First-principles data

## Ru (P63/mmc), Si on Ru's site at the top of the slip by 1/3[-12-10] on (10-10)
PBEsol on r²SCAN geometries results
remark: not checked against measurements
segregation energy (on the site nearest the fault plane, negative if bound): -0.304 eV
segregation energy (on the lowest site near the fault, negative if bound): -0.729 eV

## cubic carborundum (SiC) (F-43m), substitutional Te solute on the Si site at a coherent (111) twin boundary, a rotation twin, charge 0
HSE06 on r²SCAN geometries results
remark: not checked against measurements; the cell has little or no gap; the reference site may not be converged; the charge may not stay on the guest; a lower structure may be missing
segregation energy (on the site nearest the fault plane, negative if bound): 0.275 eV
segregation energy (on the lowest site near the fault, negative if bound): 0.127 eV